First-principles data

* GaIn3Sb4 at −2% strain: VASP (HSE06, coarse mesh) log₁₀ C$_{eeh}$ (direct) -26.71 cm⁶/s, log10 of the direct Auger recombination coefficient for holes -26.19 cm⁶/s, height of the lowest X or L conduction-band minimum 0.174 eV
* InSb at −2% strain: VASP (HSE06, coarse mesh) log₁₀ C$_{eeh}$ (direct) -26.38 cm⁶/s, log10 of the direct Auger recombination coefficient for holes -26.00 cm⁶/s, height of the lowest X or L conduction-band minimum 0.600 eV
* −1%-strained In$_{4}$As$_{3}$Sb: golden rule with model ε(q) on k·p from HSE with spin-orbit coupling, exact exchange interpolated by composition log₁₀ C$_{eeh}$ (direct) -25.31 cm⁶/s
* AlIn3As4 at −1% strain: VASP (HSE06, coarse mesh) log₁₀ C$_{eeh}$ (direct) -28.25 cm⁶/s, height of the lowest X or L conduction-band minimum 0.767 eV
* −1%-strained In$_{2}$AsP: VASP (HSE06, coarse mesh) log₁₀ C$_{eeh}$ (direct) -30.40 cm⁶/s, height of the lowest X or L conduction-band minimum 0.921 eV
* −1%-strained In$_{4}$P$_{3}$Sb: VASP (mBJ) log₁₀ C$_{eeh}$ (direct) -30.50 cm⁶/s, log10 of the direct Auger recombination coefficient for holes -28.45 cm⁶/s, height of the lowest X or L conduction-band minimum 0.742 eV